Computed values

Crystal & Symmetry & Method & ρ$_{calc}$ [g/cm3] & Cohesive energy [eV atom⁻¹] & experiment \\
\hline
dolomite CaMg(CO3)2 & R-3 & DFT-r2SCAN & 2.88 & 5.93 & density 2.85 g/cm³ (dolomite, 298 K) \\